{"compound": "AlPN2", "space_group": "C2/m", "system": "sheet, 2 layers", "method": "PBE0@PBE", "ionization energy [eV]": 6.68}
{"compound": "BP", "system": "ultrathin sheet", "method": "PBEsol", "ionization energy [eV]": 5.16}
{"compound": "InTe", "space_group": "P6₃/mmc, hexagonal", "system": "ultrathin sheet, 3-layer", "method": "PW91", "ionization energy [eV]": 4.92}
{"compound": "2H-AlP(10-10)", "system": "13.4 Å thick film", "method": "HSE06", "ionization energy [eV]": 6.16}